DFT results

[DD-r²SCAN + one-dimensional multiphonon theory with HSE06 coupling] monoclinic HfO2, oxygen vacancy complexed with a zirconium atom occupying a hafnium lattice site, O site type: 4 × Hf at mean 2.20 Å, spin polarization 0 μB at q = 0 and 1 μB at q = -1 (remark: from an extrapolated curve; such values missed their lab check badly, and real capture can be far faster): direct multiphonon-emission cross section for conduction-band electron capture at 300 K, q = 0 = 1.4e-14 cm²